{"formula": "Ti2AlO", "sg": "P63/mmc", "case": "neutral Ti-on-Al antisite, 32-atom cell", "xc": "HSE06 hybrid DFT", "average DOS within approximately ±0.4 eV of the Fermi level [states/eV per atom]": 0.364}
{"formula": "InSc2Zr", "sg": "I4/mmm", "xc": "GGA-PBEsol", "remark": "without LO-TO splitting", "highest-frequency Γ mode without LO–TO splitting [1/cm]": 236}
{"formula": "AgCl6K2V", "sg": "P-3m1", "case": "neutral Ag-on-K antisite defect, 30-atom cell", "xc": "GGA-PBEsol", "average DOS within approximately ±0.4 eV of the Fermi level [states/eV per atom]": 0.409, "spin polarization near E_F [%]": 99.64, "net spin magnetisation per cell [μB]": 6, "maximum local spin moment [μB]": 1.795}
{"formula": "HgZr", "sg": "P4/mmm", "xc": "DFT-LDA", "average DOS within approximately ±0.4 eV of the Fermi level [states/eV per atom]": 0.908}